- tetragonal intermetallic La2AuAl7 (space group P4mm, no. 99): HISS calculated band gap 0.00 eV
- trigonal scandium copper indium oxide ScCu2InO4 (space group P-3m1, no. 164): DD-RSH-CAM calculated band gap 2.90 eV
- orthorhombic intermetallic EuMg2Au (space group Cmcm, no. 63): PBEsol+SOC calculated band gap 0.00 eV
- trigonal SeTaTe3Zr (space group P3m1, no. 156), -0.5% (0001) biaxial strain: HISS+SOC calculated band gap 0.00 eV
- triclinic Cu2S3SeSiSr (space group P1, no. 1), +1.6% (001) biaxial strain: M08-HX calculated band gap 4.96 eV
- L12 Ag3In, [001]–[110] shear strain: +2.25%: r2SCAN-L calculated band gap 0.00 eV
- orthorhombic MgS3Te2Zn4 (space group Imm2, no. 44): rev-vdW-DF2 calculated band gap 0.87 eV
- cubic titanium rhodium boride Ti2Rh6B (space group Fm-3m, no. 225): PBEsol calculated band gap 0.00 eV
- tetragonal strontium hafnium nickel arsenide SrHfNiAs2 (space group I-4m2, no. 119), in the SrTiNiAs2 lattice: PBEsol calculated band gap 0.00 eV
- triclinic F4MoN2 (space group P-1, no. 2), uniaxial [100] strain of -1.6%: HISS calculated band gap 3.31 eV
- tetragonal intermetallic Hf2Pd3Ag (space group P4mm, no. 99), uniaxial [001] strain of +0.5%: PBEsol calculated band gap 0.00 eV
- rhombohedral yttrium sesquioxide (Y2O3) (space group R-3c, no. 167): LDA calculated band gap 4.42 eV [experiment: Y2O3 (cubic, Ia-3): band gap = 5.6 eV]
- tetragonal ClLaO2Pb (space group I4mm, no. 107): DD-r2SCANH calculated band gap 4.93 eV
- orthorhombic ordered TaGe0.25Si1.75 (space group Pmm2, no. 25): HISS calculated band gap 0.00 eV
- monoclinic magnesium mercury chloride MgHg2Cl6 (space group C2/m, no. 12): HSE06+D3(BJ) calculated band gap 3.61 eV
- hexagonal intermetallic Pt5Rh (space group P-62m, no. 189): HSE06 calculated band gap 0.00 eV